Simulation summary

amine-functionalized monoclinic HfO2(001) (3.8 bridging NH2 per nm², 3.8 bridging OH per nm²), band of the Hf-Cl stretch of Cl bonded to Hf (the lower in wavenumber of 2 such; one mode per cell) at the reacting site after the step N-H* + HfCl4 → N-HfCl3* + HCl, 1.1 nm² cell by r2SCAN+rVV10 (remark: the product may have lower forms) → mean length of the stretching bonds 2.404 Å, Cartesian force constant between the bond's two atoms (along the bond) 8.7 eV/Å²
atomic H adsorbed on Si-terminated CoSi2(111) precovered with 1.3 iPr-amd per nm², 1.49 nm² cell, iPr-amd: N,N'-diisopropylacetamidinate by rev-vdW-DF2 (remark: this method missed its lab check on clean surfaces) → formation energy (against H2(g)) -0.35 eV
gas-phase dissociation Se(NH2)(NHtBu) → Se(NH2) + NHtBu by B2GP-PLYP-D3(BJ)//ωB97X-D3(BJ) (remark: not checked against measurements) → bond dissociation energy at 0 K 2.16 eV
a shorted capacitor of polar (Pca21) HfO2 (001) between O-ended IrO2(100) electrodes, 8 cation planes thick, rutile IrO2 strained to fit the film, abrupt single-domain model, polarization counted from cubic fluorite, polarized from bottom to top, with one O moved from the film's outermost layer into the electrode at the bottom interface, one per 79 Å², neutral cell, planes counted from the interface that the polarization points away from by r2SCAN+rVV10 (remark: not checked against measurements; the electrode is strained by up to 5.1%; the film became distorted at an interface) → density of states at the Fermi level in cation plane 7 0.0030 per eV per cation, density of states at the Fermi level in cation plane 8 0.053 per eV per cation
SiH3Cl adsorbate on Si-terminated NbSi2(10-12) bearing 5.2 I atoms nm⁻², 1.53 nm² cell by rev-vdW-DF2 → Si-H bond length within the adsorbate 1.49 Å, Si-Cl bond length within the adsorbate 2.09 Å
insertion channel of the gas-phase SiCl2 + RhH(CO)4 reaction leading to Rh(SiHCl2)(CO)4 by transition-state theory with Eckart tunneling on CCSD(T)//ωB97X-D3(BJ) (remark: the same calculation in ωB97M-V missed its lab check on rates; may be far slower at low pressure; its basis overbinds saddles with such heavy atoms, so the barrier is probably too low) → log10 of the rate constant in cm³ molecule⁻¹ s⁻¹ (100 °C, high-pressure limit) -24.4, log10 of the rate constant in cm³ molecule⁻¹ s⁻¹ (200 °C, high-pressure limit) -22.4, log10 of the rate constant in cm³ molecule⁻¹ s⁻¹ (300 °C, high-pressure limit) -21.1, log10 of the rate constant in cm³ molecule⁻¹ s⁻¹ (400 °C, high-pressure limit) -20.1
hydroxylated (101) face of α-cristobalite SiO2 with 4.9 OH nm⁻² present as single silanols, band of the antisymmetric C-H stretch of CH2 bonded to two C (mixed with the antisymmetric C-H stretch of CH3 bonded to C; antisymmetric C-H stretch of CH2 bonded to C and Si; one mode per cell) at the reacting site after the step O-H* + Si(nPr)(OMe)3 → O-Si(nPr)(OMe)2* + MeOH, 1.6 nm² cell by r2SCAN+rVV10 (remark: the product may have lower forms) → mean length of the stretching bonds 1.095 Å, Cartesian force constant between the bond's two atoms (along the bond) 29.2 eV/Å², share of the named motion in the band 62 %
single Ta atom adsorbed at an A-type, square-microfaceted step of Cu(111) by transition-state theory on r2SCAN+rVV10 (remark: this method missed its lab check on barriers; the adatom is metastable, as it's lower once it enters or rearranges the surface; functionals disagree on its spin) → rate per path of descending the step by a hop (25 °C) 1.5e-06 s⁻¹, rate per path of descending the step by a hop (100 °C) 0.0068 s⁻¹, rate per path of descending the step by a hop (250 °C) 100 s⁻¹, rate per path of descending the step by a hop (400 °C) 20000 s⁻¹
ring-opening step cyclo[C(CH)CHCHCHCH]* → CHCHCHCHCCH* on Hf/N-terminated HfN(100) by harmonic transition-state theory on r2SCAN+rVV10//rev-vdW-DF2 (remark: the same calculation in rev-vdW-DF2 missed its lab check on barriers) → log10 of the forward rate constant in s⁻¹ (200 °C) -1.7, log10 of the forward rate constant in s⁻¹ (300 °C) 1.0, log10 of the forward rate constant in s⁻¹ (400 °C) 2.9, log10 of the backward rate constant in s⁻¹ (300 °C) 6.4
a Si dangling bond (backed by two Si and one O) near the interface of HfO2/SiO2 on Si(001) (model 2), 0.5 Å into the Si from interface 1, the upper (001) face of Si against SiO2, total charge 0, reaction: Si• + HCl → Si-Cl + H by RPBE (remark: one path at one site in one model; not checked against measurements) → forward barrier 0.48 eV, reverse barrier 0.29 eV, reaction energy (final less initial state) 0.19 eV
thermal ALD of CuAl on Al/Cu-terminated η2-CuAl(001) (axes b < c < a) from [CuI]3, then AlH(CH3)2, doses: 10 Pa for 2 s then 100 Pa for 10 s, with 5 s purges by a mean-field microkinetic model on RPBE//rev-vdW-DF2 (worse than guessing on published processes) (remark: this model missed its lab check; growth may be false or begin too cold, as the functionals may put it too far downhill; growth from the precursor alone may be false; unlimited, CVD-like growth from an endless supply of gas, off the film's composition; the amount may depend on the film's assumed reach; the co-reactant alone keeps depositing its own metal) → net Al growth per cycle (200 °C) 7200 atoms/nm², net Cu growth per cycle (200 °C) 67 atoms/nm², net Al growth per cycle (300 °C) 130000 atoms/nm², net Cu growth per cycle (300 °C) 69 atoms/nm², net Al growth per cycle (400 °C) 210000 atoms/nm², net Cu growth per cycle (400 °C) 85 atoms/nm²
sapphire (aluminium oxide), La_Al-Cu_i complex, charge +3, spin 1, about C1 symmetry, nucleus: O with 4 Al at 1.90 to 2.13 Å and 1 Cu at 1.92 Å, 1.92 Å from the atom with the most spin by PBEsol on HSE06 geometries → isotropic ¹⁷O hyperfine coupling a -16.0 MHz, axial ¹⁷O hyperfine coupling b (A∥ = a + 2b) -14.8 MHz, net spin on the atom (in its Voronoi cell) 0.167 electrons
beta-Ga2O3 in C2/m, C on O's site next to interstitial Li, charge +1, on the O site with 3 Ga at 1.84 to 1.94 Å, atom: Li with 3 O at 1.75 to 1.87 Å and 4 Ga at 2.42 to 2.56 Å, part of the defect by HSE06 ΔSCF on r2SCAN geometries (remark: such values missed their lab check, which had only other elements) → core-level Li 1s binding-energy shift (relative to Li on Ga's site at charge -2) 2.31 eV
amorphous indium gallium zinc oxide with an atomic ratio of In:Ga:Zn = 5:1:6, O atom (bonded to 2 In and 2 Zn; 2.97 Å from the defect) at interstitial H (charge -1; as H on metal; nearest metals Zn at 1.6 Å, Zn at 1.9 Å, In at 2.0 Å, Zn at 2.2 Å and In at 3.4 Å) by LAK on r2SCAN geometries (remark: such values missed their lab check; a learned potential made the glass; usually not the lowest form at this charge) → quadrupole coupling C_Q of ¹⁷O 4.08 MHz
zinc blende boron nitride, Au_B center by r2SCAN with HSE06 band edges (remark: such peaks were too low in GaN) → emission peak if radiative (hole capture at charge -1) 2.57 eV
monoclinic ZrO2 in P21/c, C on O's site next to Ti on Zr's site, charge -1, spin 1/2, on the O site with 4 Zr at a mean 2.21 Å, about C1 symmetry, nucleus: O with 3 Zr at 2.10 to 2.23 Å and 1 Ti at 2.42 Å, 2.66 Å from the atom with the most spin by HSE06 (remark: this charge is never the stable one) → isotropic ¹⁷O hyperfine coupling a -14.5 MHz, axial ¹⁷O hyperfine coupling b (A∥ = a + 2b) -3.87 MHz, quadrupole coupling eQVzz/h of ¹⁷O -1.10 MHz, field-gradient asymmetry η 0.39, net spin on the atom (in its Voronoi cell) 0.025 electrons, net s spin on the atom (in its PAW sphere) 0.002 electrons
wet-chemical oxidation of the Ge–Ge bond in the germanium model GeH2(GeH3)-GeH3 with aqueous H2O2 as the oxidant, no further explicit waters, etchant at 1 mol/L, one-step oxidation by ωB97M-V/C-PCM//B3LYP-D4 (remark: this method missed its lab check; a closed shell was kept, though an open one is lower; B3LYP-D4 and ωB97M-V disagree, so the saddle may be misplaced; probably too high, as this functional overestimates saddles with a long O-O bond; ωB97M-V's barriers for Ge and SiGe are far above those from measured etch rates) → Gibbs energy barrier at 25 °C (largest rise from the reactants or any minimum reached first) 193.5 kJ/mol, log10 of the Eyring rate per bond in s⁻¹ (25 °C, 1 mol/L of etchant) -21.1
amorphous In-Zn oxide (In:Zn = 1:2), O atom (of a hydroxyl; neighbours Zn at 2.03 Å (which has 5 O), Zn at 2.05 Å (4 O), In at 2.26 Å (6 O); H at 0.969 Å; 0.97 Å from the defect) at interstitial H (charge +1; as a hydroxyl; nearest metals Zn at 2.4 Å, Zn at 2.4 Å, Zn at 2.5 Å, Zn at 2.6 Å and In at 2.8 Å), 1 eV broadening, energy scale calibrated to ZnO's measured peak by r2SCAN with half a core hole (remark: such values missed their lab check; a learned potential made the glass) → onset of the O K-edge absorption (where the cross-section reaches 0.25 Mb) 533.61 eV, centroid of the O K-edge absorption (over 528 to 548 eV) 539.92 eV, peak energy of the O K-edge absorption (1st of 2 peaks) 536.8 eV, peak energy of the O K-edge absorption (2nd of 2 peaks) 539.1 eV
orthorhombic IrSi (iridium monosilicide) in Pnma, no. 62, V_Si–Br complex, Br next to 6 Ir and 4 Si, including the vacancy's formation, Br taken from HBr with release of H2, removed Si referred to the pure element by RPBE on rescaled r2SCAN geometries (remark: not checked against measurements) → solution energy (without zero-point energy) 4.67 eV, solution energy (with zero-point energy from r2SCAN) 4.67 eV
clean Nb(110), reaction Ti(NMe2)4 → Ti(NMe2)3* + NMe2* (dissociative adsorption), 1.23 nm² cell by r2SCAN+rVV10 (remark: its electronic state is in doubt) → zero-point correction to the activation barrier (from the adsorbed state) 0.00 eV, zero-point correction to the transition-state energy (relative to the separated reactants) -0.06 eV, zero-point correction to the adsorption energy before reaction -0.06 eV
clean TiN(100), In atom (bonded to 3 Cl) of intact adsorbed InCl3, coverage 0.86 per nm² by r2SCAN+rVV10 (remark: partly dissociated, with a bond stretched by over 18%) → shortest bond length In-Cl 2.70 Å, longest bond length In-Cl 2.82 Å, height above the adsorbate-free surface's top heavy atom 4.1 Å
amorphous indium-zinc oxide (5:1 In:Zn), In atom (neighbours O at 2.02, 2.14, 2.21, 2.22, 2.37 and 2.51 Å; nearest metal In at 3.25 Å; 4.41 Å from the defect) at an O vacancy with one H 2.5 Å away (charge 0; as H on metal; the missing O was bonded to 3 In and 1 Zn; the metals nearest to the vacant site are In at 2.0 Å, In at 2.4 Å, In at 2.5 Å, In at 2.5 Å and Zn at 3.7 Å) by LAK on r2SCAN geometries (remark: not checked against measurements; a learned potential made the glass; it may ionize in a larger cell; the isotropic part lacks core polarization; this form is never the stable one in HSE06) → isotropic ¹¹⁵In hyperfine coupling 51.4 MHz, principal ¹¹⁵In hyperfine value (smallest in size) 49.2 MHz, principal ¹¹⁵In hyperfine value (middle in size) 49.7 MHz, principal ¹¹⁵In hyperfine value (largest in size) 55.4 MHz
gas-phase dissociative ionization e⁻ + Ti(NMe2)3(OSiH3) → Ti(NMe2)3⁺ + SiH3O + 2 e⁻ by PBE0-D3(BJ)//ωB97X-D3(BJ) (remark: not checked against measurements) → thermochemical threshold energy at 0 K 10.82 eV
F-43m ZnSe host with arsenic incorporated at 1.56% of the selenium lattice positions (3.4×10²⁰ cm⁻³), periodic array of neutral dopants, at the undoped r2SCAN lattice, no spin-orbit coupling by TASK on r2SCAN geometries (remark: not checked against measurements; its carriers are neither clearly free nor bound; the valence band edge is ill-defined) → calculated mean energy of the minority-spin impurity band in the gap (above the valence band edge) 0.09 eV, calculated bottom of the minority-spin impurity band in the gap (above the valence band edge) -0.02 eV, calculated top of the minority-spin impurity band in the gap (above the valence band edge) 0.19 eV, filling of the minority-spin impurity band in the gap 65 %, share on As of the minority-spin impurity band in the gap 19 %, share on As's neighbors of the minority-spin impurity band in the gap 15 %
antipolar orthorhombic (Pbca) ZrO2 with Tm on 12.5% of the cation sites and compensating vacancies on 3.12% of the O sites, stress-free, one quasi-random Zr28Tm4O62 cell by r2SCAN (remark: not checked against measurements) → energy relative to the polar Pca21 phase -8.8 meV per formula unit
MoBr4(a) → MoBr3(a) + Br(a) on the Mo(110) surface with a preadsorbed silicon density of 10.7 atoms/nm², 1.12 nm² cell by rev-vdW-DF2 (remark: this method missed its lab check on clean surfaces' barriers; the clean surface's value is doubtful; no saddle was found on the path) → energy of the proposed path's top less that on the clean surface, both relative to the gas 3.93 eV
defect complex of C_O and H near the interface of amorphous HfO2 on amorphous InGaZnO4, 0.9 Å into the amorphous InGaZnO4 from interface 1 by HSE06 (remark: one site in one model) → net spin moment (charge state +4) 1 μB, largest Hirshfeld spin of one atom, on In (charge state +4) 0.45 μB
initially clean (100) surface of ZrN after 9.5 N per nm² have each been replaced by 3 F, 0.84 nm² cell by r2SCAN+rVV10 (remark: a rebuilt layer, which a real surface needn't reach; its electronic state is in doubt) → mean Bader charge (added F bonded to 2 Zr) -0.74 e, mean F-Zr bond length (added F bonded to 2 Zr) 2.111 Å
the reaction CH3NCH* → CH3N* + CH* on Al-terminated Ni2Al3(10-11) by optB88-vdW//rev-vdW-DF2 (remark: the same calculation in rev-vdW-DF2 missed its lab check) → activation barrier from the adsorbed reactant 1.51 eV
Ge-Si bond oxidation in SiGe (modeled as a Ge(OH)2F-SiH3 cluster) by peracetic acid (PAA) in aqueous solution, 3 further explicit waters, etchant at 1 mol/L, multistep oxidation by ωB97M-V/SMD//B3LYP-D4 (remark: this method missed its lab check) → Gibbs energy of the first intermediate relative to the separated reactants (adduct, 25 °C) 40.5 kJ/mol, Gibbs energy of the second transition state relative to the separated reactants (Si-O forms and Ge-O breaks, 25 °C) 66.8 kJ/mol, Gibbs energy of the second intermediate relative to the separated reactants (with the bond whole, 25 °C) 59.0 kJ/mol, Gibbs energy of the third transition state relative to the separated reactants (Ge-O forms, Ge-Si breaks, O-O breaks and H transfer, 25 °C) 62.3 kJ/mol
Si3N4 on polar-face Al0.25Ga0.75N, N dangling bond (backed by two Si and one Al) (charge 0; spin moment 1 μB; 1.1 Å into the amorphous Si3N4 from the interface at the metal face (0001) of Al0.25Ga0.75N; nearest its centre are N at 0.0 Å, Si at 1.7 Å and Si at 1.8 Å) in a stack by PBEsol on HSE06 geometries (remark: atoms' shifts narrowly missed their lab check; one small model of the interface; the carrier is trapped on other atoms nearby) → initial-state N 1s binding-energy shift caused by the defect (one atom 0.0 Å from the defect's centre) -1.25 eV, initial-state Si 2p binding-energy shift caused by the defect (one atom 1.7 Å from the defect's centre) -0.23 eV, initial-state Si 2p binding-energy shift caused by the defect (one atom 1.8 Å from the defect's centre) -0.41 eV, initial-state Al 2p binding-energy shift caused by the defect (one atom 1.9 Å from the defect's centre) -0.24 eV, initial-state N 1s binding-energy shift caused by the defect (one atom 2.6 Å from the defect's centre) 0.81 eV, initial-state N 1s binding-energy shift caused by the defect (one atom 2.8 Å from the defect's centre, the lower in value of 2 sorts there) -0.13 eV
single Os adatom on the diamond(111)–H surface at full termination, one H per top C site by r2SCAN+rVV10 (remark: this method missed its lab check on metal adatoms; one such structure, met by chance) → adsorption energy from the free atom, once it has entered or rearranged the surface -2.041 eV